HfNb5C6 (space group C2/m)
functional: r2SCAN
density of states at the Fermi level with spin-orbit coupling: 0.33 per eV per atom
atomization energy per atom with SOC: 7.67 eV/atom

ThCoSn (space group P-62m)
functional: r2SCAN
density of states at the Fermi level with spin-orbit coupling: 0.28 per eV per atom